tetragonal As2Na2OSc2 (I4/mmm, no. 139)
functional: DFT-PBEsol
volume: 19.6 Å3/atom

tetragonal ordered CdGe0.5Si0.5N2 (I-42m, no. 121), ε_biax = +3% in the (001) plane
functional: DFT-r2SCAN
volume: 12.8 Å3/atom

trigonal F9MnTi2 (P-3m1, no. 164)
functional: HSE12
volume: 15.4 Å3/atom

monoclinic TaW7 (C2/m, no. 12), +1.6% axial strain in the [100] direction
functional: DFT-HSE06
volume: 16.1 Å3/atom

Pd2GeO6 (C2/m)
functional: rev-vdW-DF2
volume: 11.5 Å3/atom

tetragonal O4TiW (I4_1md, no. 109), ε_biax = +1.6% in the (001) plane
functional: PET-MAD-S 1.6 (machine-learned potential)
volume: 11.0 Å3/atom

cubic Cs2F6GaK (Fm-3m, no. 225)
functional: DFT-HSE06
volume: 18.6 Å3/atom

trigonal Hf2O (P-3m1, no. 164)
functional: SevenNet-l3i5 (machine-learned potential)
volume: 15.1 Å3/atom

triclinic Sn2Te3 (P1, no. 1)
functional: SevenNet-l3i5 (machine-learned potential)
volume: 34.3 Å3/atom

tetragonal Li8Ni (I4/mmm, no. 139)
functional: MACE-MPA-0 (machine-learned potential)
volume: 17.0 Å3/atom

tetragonal BaIrPb (P4/nmm, no. 129), at a pressure of 4 GPa
functional: DFT-r2SCAN
volume: 27.2 Å3/atom

PdP2 (Pa-3)
functional: rSCAN
volume: 15.7 Å3/atom